compound & symmetry & functional & energy separation between the two highest valence bands [eV] \\
\hline
LiNb$_3$Cl$_8$ & Cmce & DFT-r2SCAN & 0.03 \\
Cs$_2$MgCd$_2$Se$_4$ & C2/m & r2SCAN+rVV10 & 0.01 \\
Ra4SrH10 & R-3m & DFT-r2SCAN & 0.64 \\
Sr$_2$TaN$_3$ & C2/c & DFT-r2SCAN & 0.04 \\